Computed values

harmonic transition-state theory on optB88-vdW//rev-vdW-DF2 run on surface reaction Ir(CH₂CHCH₂)(CO)₃(ads) + O(ads) → Ir(CH₂CHCH)(CO)₃(ads) + OH(ads) on Ir(100) (remark: the same calculation in rev-vdW-DF2 missed its lab check on barriers) finished: log10 of the forward rate coefficient in s⁻¹ per surface site at 200 °C, for unit coverages of the reactants = 0.9, log10 of the forward rate coefficient in s⁻¹ per surface site at 300 °C, for unit coverages of the reactants = 3.1, log10 of the forward rate coefficient in s⁻¹ per surface site at 400 °C, for unit coverages of the reactants = 4.6, log10 k_b (s⁻¹ per site, unit coverages) at 300 °C = -1.1